Simulation summary

When Ca4SbBr5 in I41/amd is calculated with r²SCAN+rVV10, the magnetization M is 0.00 μ_B/atom.
We ran r²SCAN+rVV10 on Mg2CdAs2 in P3m1 and found that its magnetization M is 0.00 μ_B/atom.
We ran r²SCAN+rVV10 on Sr2YO3 in Immm and found that its magnetization M is 0.00 μ_B/atom.
When Sm2GeO5 in P21/c is calculated with DFT (r2SCAN) (remark: 4f moments left out), the magnetization M is 0.00 μ_B/atom.
When VRuRh3Ir in Amm2 is calculated with DFT (r2SCAN), the magnetization M is 0.00 μ_B/atom.
When Y2ThRu6 in R-3m is calculated with DFT (r2SCAN) (remark: the magnetic order is undecided), the magnetization M is 0.03 μ_B/atom.
When CsTlTi4V6O24 in R-3 is calculated with r²SCAN+U, the magnetization M is 0.00 μ_B/atom.
When YBiO3 in R-3 is calculated with hybrid DFT (HSE06), the magnetization M is 0.00 μ_B/atom.
When KNaAl2Sb8 in Pm is calculated with r²SCAN+rVV10, the magnetization M is 0.00 μ_B/atom.
When Ba2Hg(BO3)2 in Aea2 is calculated with r²SCAN0, the magnetization M is 0.00 μ_B/atom.
We ran DFT (r2SCAN) on Ni2RhIr2 in Immm (remark: the magnetic order is undecided) and found that its magnetization M is 0.30 μ_B/atom.
When Mg2GaO2(BO3) in C2/c is calculated with DFT (r2SCAN), the magnetization M is 0.00 μ_B/atom.
We ran DFT (r2SCAN) on monazite-type yttrium(III) phosphate and found that its magnetization M is 0.00 μ_B/atom.
We ran DFT (r2SCAN) on AgCuMgGeTe4 in I-4 and found that its magnetization M is 0.00 μ_B/atom.
When Ti4Be2C5 in R-3m is calculated with DFT (r2SCAN), the magnetization M is 0.00 μ_B/atom.
We ran DFT (r2SCAN) on orthorhombic barium silicide and found that its magnetization M is 0.00 μ_B/atom.